{"formula": "orthorhombic CaAs2", "sg": "Pnma", "xc": "r²SCAN", "energy of formation [eV/atom]": -0.87}
{"formula": "hexagonal PtZrSi", "sg": "P-62m", "xc": "r²SCAN", "energy of formation [eV/atom]": -1.18}
{"formula": "tetragonal Hg4MgO5", "sg": "I4/m", "xc": "optPBE-vdW", "energy of formation [eV/atom]": -0.76}
{"formula": "monoclinic Pt3PdSi8", "sg": "C2/m", "xc": "MACE-MPA-0 (machine-learned potential)", "energy of formation [eV/atom]": -0.42}
{"formula": "Hf2Ti2Mn3Ir", "sg": "Pmmm", "xc": "PBEsol", "energy of formation [eV/atom]": -0.39}
{"formula": "cubic GaLuY6O", "sg": "F-43m", "xc": "vdW-DF2", "remark": "doubtful: it includes the strain energy of another functional's geometry", "energy of formation [eV/atom]": -0.72}
{"formula": "tetragonal Bi2Sc2Sr2S", "sg": "I4/mmm", "xc": "HSE06", "remark": "doubtful: it includes the strain energy of another functional's geometry", "energy of formation [eV/atom]": -1.22}
{"formula": "tetragonal RhIrW2", "sg": "P4/mmm", "xc": "PET-OMat-S (machine-learned potential)", "energy of formation [eV/atom]": -0.22}
{"formula": "monoclinic AgY5Se3S", "sg": "Cm", "xc": "PBEsol", "energy of formation [eV/atom]": -1.60}
{"formula": "monoclinic RuLa3Te", "sg": "C2/m", "xc": "HSE06", "remark": "doubtful: it includes the strain energy of another functional's geometry", "energy of formation [eV/atom]": -0.87}
{"formula": "tetragonal Pt2CoHf", "sg": "I4/mmm", "xc": "HSE06", "remark": "doubtful: it includes the strain energy of another functional's geometry", "energy of formation [eV/atom]": -1.02}
{"formula": "trigonal ZrHf2SeTe5", "sg": "P3m1", "xc": "r2SCAN+D3(BJ)", "energy of formation [eV/atom]": -1.10}
{"formula": "CrIr2Rh", "sg": "I-4m2", "xc": "MACE-MPA-0 (machine-learned potential)", "energy of formation [eV/atom]": -0.13}
{"formula": "monoclinic Zn2Pt2Ti", "sg": "C2/m", "xc": "r²SCAN", "energy of formation [eV/atom]": -0.68}
{"formula": "monoclinic SnGeSi2O8", "sg": "Pm", "xc": "LDA", "remark": "doubtful: it includes the strain energy of another functional's geometry", "energy of formation [eV/atom]": -2.48}
{"formula": "SrPt2As2", "sg": "P21/c", "xc": "r²SCAN", "energy of formation [eV/atom]": -0.86}